Computed values

Ga₃Ir in P4₂/mnm by GGA-PBEsol -> density of states within about 0.4 eV of the Fermi level 0.203 states/eV per atom
Ti₅C₂N₃ in R3̄m by GGA-PBE -> density of states within about 0.4 eV of the Fermi level 0.325 states/eV per atom
PdPtGe₂ in P2₁, neutral Pt_Pd, cell size N_atoms = 32 by GGA-PBEsol -> density of states within about 0.4 eV of the Fermi level 0.326 states/eV per atom
MgZnSe2 in P4/mmm, Te substituting for Se (next to 4 Mg and 2 Zn), 1 in 16 by revPBE -> density of states within about 0.4 eV of the Fermi level 0.088 states/eV per atom